DFT results

Within r2SCAN+U, Fe$_{6}$O$_{7}$F$_{5}$ (space group C2) (evaluated at temperature T = 300 K) is found to have a median free path of the heat carriers of 24 nm, a median group velocity of heat-carrying phonons of 3.5 km/s and a median phonon lifetime (heat-carrying modes) of 6.2 ps.

Within r2SCAN with spin–orbit coupling, free carriers (electrons) in lanthanum hafnium oxide La$_{2}$HfO$_{5}$ (space group Pnma) is found to have a (S²σ/τ)_max at T = 300 K subject to abs(S) ≥ 100 μV/K of 3.1 ×10¹⁰ W/(m K² s).